Computed values

We ran B3LYP on alpha-magnesium sesquicarbide and found that its photon energy at which the absorption coefficient reaches 10 μm⁻¹ is 4.265 eV, its power reflection coefficient at 589 nm is 16.69 %, its index of refraction n for 589 nm light is 2.381, its k (589 nm) is 0.000, its index of refraction n for 193 nm light is 1.740 and its k (193 nm) is 1.797. When MgCd2Zn2O5 (I-4m2, #119) ((001)-plane biaxial strain: +1.6%) is calculated with DFT (r2SCAN), the photon energy at which the absorption coefficient reaches 10 μm⁻¹ is 2.611 eV, the power reflection coefficient at 589 nm is 12.94 %, the index of refraction n for 589 nm light is 2.039, the k (589 nm) is 0.364, the index of refraction n for 193 nm light is 1.917 and the k (193 nm) is 0.556. We ran TASK on Y2VAsO8 (I-4) and found that its photon energy at which the absorption coefficient reaches 10 μm⁻¹ is 3.884 eV, its power reflection coefficient at 589 nm is 12.05 %, its index of refraction n for 589 nm light is 2.063, its k (589 nm) is 0.000, its index of refraction n for 193 nm light is 2.082 and its k (193 nm) is 0.484. We ran DFT (r2SCAN) on AgAsF4 (P4/mmm, #123) and found that its photon energy at which the absorption coefficient reaches 10 μm⁻¹ is 4.074 eV, its power reflection coefficient at 589 nm is 11.40 %, its index of refraction n for 589 nm light is 2.020, its k (589 nm) is 0.003, its index of refraction n for 193 nm light is 1.568 and its k (193 nm) is 1.149. We ran DFT-PBEsol on As2TeO6 (Cmce, #64) and found that its photon energy at which the absorption coefficient reaches 10 μm⁻¹ is 2.925 eV, its power reflection coefficient at 589 nm is 16.38 %, its index of refraction n for 589 nm light is 2.343, its k (589 nm) is 0.179, its index of refraction n for 193 nm light is 2.269 and its k (193 nm) is 0.961. We ran TASK on AgAlGeS4 (I-4) (-1% uniaxial strain along [001]) and found that its photon energy at which the absorption coefficient reaches 10 μm⁻¹ is 3.483 eV, its power reflection coefficient at 589 nm is 16.31 %, its index of refraction n for 589 nm light is 2.355, its k (589 nm) is 0.000, its index of refraction n for 193 nm light is 2.626 and its k (193 nm) is 1.457. When CuS2TaO7 (Cmcm, #63) is calculated with GW (G0W0@PBE), the photon energy at which the absorption coefficient reaches 10 μm⁻¹ is 5.503 eV, the power reflection coefficient at 589 nm is 11.16 %, the index of refraction n for 589 nm light is 2.003, the k (589 nm) is 0.000, the index of refraction n for 193 nm light is 2.546 and the k (193 nm) is 0.257. When manganese gallium selenide (I-4, #82) (+1% uniaxial deformation along [001]) is calculated with hybrid DFT (HSE06), the photon energy at which the absorption coefficient reaches 10 μm⁻¹ is 3.604 eV, the power reflection coefficient at 589 nm is 19.56 %, the index of refraction n for 589 nm light is 2.586, the k (589 nm) is 0.000, the index of refraction n for 193 nm light is 2.454 and the k (193 nm) is 1.732. We ran DFT (r2SCAN) on Ag2GeSTe2 (Cmc2_1, #36) and found that its photon energy at which the absorption coefficient reaches 10 μm⁻¹ is 0.984 eV, its power reflection coefficient at 589 nm is 30.47 %, its index of refraction n for 589 nm light is 2.940, its k (589 nm) is 1.179, its index of refraction n for 193 nm light is 1.803 and its k (193 nm) is 1.987. We ran LAK on Ba2AsTaO6 (Fm-3m) and found that its photon energy at which the absorption coefficient reaches 10 μm⁻¹ is 3.282 eV, its power reflection coefficient at 589 nm is 18.09 %, its index of refraction n for 589 nm light is 2.480, its k (589 nm) is 0.000, its index of refraction n for 193 nm light is 2.015 and its k (193 nm) is 1.455. When CrRuP (Pnma, #62) is calculated with r2SCANh, the photon energy at which the absorption coefficient reaches 10 μm⁻¹ is 1.248 eV, the power reflection coefficient at 589 nm is 54.26 %, the index of refraction n for 589 nm light is 4.971, the k (589 nm) is 2.796, the index of refraction n for 193 nm light is 1.955 and the k (193 nm) is 2.009. We ran DFT (r2SCAN) on PbBF5 (Pmn2_1, #31) and found that its photon energy at which the absorption coefficient reaches 10 μm⁻¹ is 6.152 eV, its power reflection coefficient at 589 nm is 6.047 %, its index of refraction n for 589 nm light is 1.652, its k (589 nm) is 0.000, its index of refraction n for 193 nm light is 2.266 and its k (193 nm) is 0.896. When K2Al2Se3S (Pm) (on the lattice of Rb2Al2Se3S) is calculated with DFT (r2SCAN), the photon energy at which the absorption coefficient reaches 10 μm⁻¹ is 4.344 eV, the power reflection coefficient at 589 nm is 10.90 %, the index of refraction n for 589 nm light is 1.986, the k (589 nm) is 0.000, the index of refraction n for 193 nm light is 2.428 and the k (193 nm) is 1.429. We ran DFT-PBEsol on Na2HgSiSSe3 (Cm, #8) and found that its photon energy at which the absorption coefficient reaches 10 μm⁻¹ is 2.168 eV, its power reflection coefficient at 589 nm is 29.13 %, its index of refraction n for 589 nm light is 3.301, its k (589 nm) is 0.361, its index of refraction n for 193 nm light is 2.162 and its k (193 nm) is 1.722. We ran HSEsol on Sr2HgGe (Fm-3m, #225) and found that its photon energy at which the absorption coefficient reaches 10 μm⁻¹ is 0.461 eV, its power reflection coefficient at 589 nm is 64.86 %, its index of refraction n for 589 nm light is 1.769 and its index of refraction n for 193 nm light is 0.902. When CdGe2Br6 (C2/m, #12) (in the PbGe2Br6 lattice) is calculated with r2SCAN+rVV10, the photon energy at which the absorption coefficient reaches 10 μm⁻¹ is 3.518 eV, the power reflection coefficient at 589 nm is 17.79 %, the index of refraction n for 589 nm light is 2.459, the k (589 nm) is 0.000, the index of refraction n for 193 nm light is 0.978 and the k (193 nm) is 1.985. When gold trichloride (P2_1/c, #14) ((001)-plane biaxial strain: +2.25%) is calculated with evGW0@r2SCAN, the photon energy at which the absorption coefficient reaches 10 μm⁻¹ is 3.969 eV, the power reflection coefficient at 589 nm is 12.27 %, the index of refraction n for 589 nm light is 2.078, the k (589 nm) is 0.000, the index of refraction n for 193 nm light is 2.353 and the k (193 nm) is 1.488. We ran DFT (r2SCAN) on NaK3ZrSe2S2 (Cmm2, #35) and found that its photon energy at which the absorption coefficient reaches 10 μm⁻¹ is 3.658 eV, its power reflection coefficient at 589 nm is 7.609 %, its index of refraction n for 589 nm light is 1.762, its k (589 nm) is 0.000, its index of refraction n for 193 nm light is 1.192 and its k (193 nm) is 1.008. We ran GW (G0W0@HSE06) on HfSn2PtS8 (P3m1) (+1.2% biaxial strain in the (0001) plane) and found that its photon energy at which the absorption coefficient reaches 10 μm⁻¹ is 2.529 eV, its power reflection coefficient at 589 nm is 28.35 %, its index of refraction n for 589 nm light is 3.278, its k (589 nm) is 0.003, its index of refraction n for 193 nm light is 2.786 and its k (193 nm) is 1.828. We ran hybrid DFT (HSE06) on CuAu-type copper indium sulfide (uniaxially strained by +1% along [110], zero transverse strain) and found that its photon energy at which the absorption coefficient reaches 10 μm⁻¹ is 2.854 eV, its power reflection coefficient at 589 nm is 20.09 %, its index of refraction n for 589 nm light is 2.610, its k (589 nm) is 0.177, its index of refraction n for 193 nm light is 2.418 and its k (193 nm) is 1.413. In experiments on unstrained CuInS2 (chalcopyrite, I-42d), the refractive index is 2.6. We ran B3PW91 on BaLuCuTe3 (Cmcm) and found that its photon energy at which the absorption coefficient reaches 10 μm⁻¹ is 3.395 eV, its power reflection coefficient at 589 nm is 24.54 %, its index of refraction n for 589 nm light is 2.963, its k (589 nm) is 0.032, its index of refraction n for 193 nm light is 2.338 and its k (193 nm) is 1.989. We ran evGW@r2SCAN on Al4Si3GeO14 (R-3m, #166) (in the Sc4Si3GeO14 lattice) and found that its photon energy at which the absorption coefficient reaches 10 μm⁻¹ is 6.431 eV, its power reflection coefficient at 589 nm is 8.079 %, its index of refraction n for 589 nm light is 1.794, its k (589 nm) is 0.000, its index of refraction n for 193 nm light is 2.121 and its k (193 nm) is 0.148. We ran DFT-PBEsol on CaCu3InS4 (Ama2) and found that its photon energy at which the absorption coefficient reaches 10 μm⁻¹ is 1.816 eV, its power reflection coefficient at 589 nm is 32.40 %, its index of refraction n for 589 nm light is 3.511, its k (589 nm) is 0.652, its index of refraction n for 193 nm light is 2.002 and its k (193 nm) is 1.804. We ran N12 on AgCd2InS4 (Cm, #8) and found that its photon energy at which the absorption coefficient reaches 10 μm⁻¹ is 2.949 eV, its power reflection coefficient at 589 nm is 19.99 %, its index of refraction n for 589 nm light is 2.588, its k (589 nm) is 0.254, its index of refraction n for 193 nm light is 2.171 and its k (193 nm) is 1.489. We ran r2SCAN+D4 on bismuth(III) telluride (P2_1/m, #11) and found that its photon energy at which the absorption coefficient reaches 10 μm⁻¹ is 1.362 eV, its power reflection coefficient at 589 nm is 59.03 %, its index of refraction n for 589 nm light is 6.016, its k (589 nm) is 3.084, its index of refraction n for 193 nm light is 1.186 and its k (193 nm) is 1.194. Experiment gives Bi2Te3 (R-3m) a refractive index of 9 (at 15000 nm). We ran DFT-PBEsol on BaCu2Se2 (Pnma) (-1.5% biaxial strain in the (001) plane) and found that its photon energy at which the absorption coefficient reaches 10 μm⁻¹ is 1.718 eV, its power reflection coefficient at 589 nm is 36.14 %, its index of refraction n for 589 nm light is 3.800, its k (589 nm) is 0.871, its index of refraction n for 193 nm light is 2.233 and its k (193 nm) is 2.107. We ran HSEsol on ordered Al0.75Ga0.25N (Pm-3m, #221) and found that its photon energy at which the absorption coefficient reaches 10 μm⁻¹ is 6.734 eV, its power reflection coefficient at 589 nm is 14.62 %, its index of refraction n for 589 nm light is 2.239, its k (589 nm) is 0.000, its index of refraction n for 193 nm light is 2.812 and its k (193 nm) is 0.080. When CaGeP2O8 (C2/c) is calculated with DFT-PBEsol, the photon energy at which the absorption coefficient reaches 10 μm⁻¹ is 5.437 eV, the power reflection coefficient at 589 nm is 8.332 %, the index of refraction n for 589 nm light is 1.812, the k (589 nm) is 0.000, the index of refraction n for 193 nm light is 1.994 and the k (193 nm) is 0.294. We ran DFT (r2SCAN) on LuCuO3 (Pbcm, #57) (applied [010]–[001] shear of +2.25%) and found that its photon energy at which the absorption coefficient reaches 10 μm⁻¹ is 1.540 eV, its power reflection coefficient at 589 nm is 36.51 %, its index of refraction n for 589 nm light is 2.699, its k (589 nm) is 1.823, its index of refraction n for 193 nm light is 1.948 and its k (193 nm) is 0.453. When silver aluminum oxide (P6_3/mmc, #194) is calculated with DFT (r2SCAN), the photon energy at which the absorption coefficient reaches 10 μm⁻¹ is 3.375 eV, the power reflection coefficient at 589 nm is 17.62 %, the index of refraction n for 589 nm light is 2.446, the k (589 nm) is 0.000, the index of refraction n for 193 nm light is 0.865 and the k (193 nm) is 1.143. We ran TASK on ScZrNO2 (Imma, #74) and found that its photon energy at which the absorption coefficient reaches 10 μm⁻¹ is 3.138 eV, its power reflection coefficient at 589 nm is 19.55 %, its index of refraction n for 589 nm light is 2.581, its k (589 nm) is 0.095, its index of refraction n for 193 nm light is 1.945 and its k (193 nm) is 0.977. We ran DFT-PBEsol on BeMnSe2 (I-42d, #122) and found that its photon energy at which the absorption coefficient reaches 10 μm⁻¹ is 1.946 eV, its power reflection coefficient at 589 nm is 36.07 %, its index of refraction n for 589 nm light is 3.766, its k (589 nm) is 0.920, its index of refraction n for 193 nm light is 2.658 and its k (193 nm) is 1.613.